Computed values

formula	symmetry	case	theory	atomic volume [Å^3/atom]
Pt6 Sn1 Ta1	P4/mmm	-	HSE	16
O4 Ti1 Zr1	C2/m	-3% uniaxial deformation along [001]	rigid-ion Morse (force field)	13
Bi1 P1 Rb2 Sn2	P3m1	-	PBEsol+D3(BJ)	33
Cl6 In2 Zr1	R-3	-	r2SCAN+rVV10	27
Cr1 Re1 V8	C2/m	-	r²SCAN	13
NaLa2TlSe4	P2/m	-	GGA-PBEsol	30
Al1 Bi1 Mg2 O6	R3	(0001) in-plane biaxial strain of -0.8%	HSE	10
Be4FePb	F-43m	-	PET-OMat-S (machine-learned potential)	11